Calculated properties

[DD-PBE0 on HSE06 geometries] wurtzite GaN (P63mc), Be on Ga's site next to a vacancy of Ga, charge -2, spin 1, about C1 symmetry, nucleus: Ga with 4 N at 1.92 to 1.95 Å, 3.94 Å from the atom with the most spin: ⁶⁹Ga quadrupole coupling constant = -10.3 MHz, Voronoi spin population of the atom = -0.002 electrons
[r2SCAN on HSE06 geometries] monoclinic Ga2O3, magnesium on the gallium site adjacent to aluminum on the gallium site (Mg_Ga–Al_Ga), charge 0, spin 1/2, on the Ga site with 6 O at a mean 2.00 Å and the Ga site with 6 O at a mean 2.00 Å, about C1 symmetry, nucleus: Ga with 4 O at 1.81 to 1.86 Å, 3.23 Å from the atom with the most spin: ⁶⁹Ga quadrupole coupling constant = 16.9 MHz, Voronoi spin population of the atom = -0.003 electrons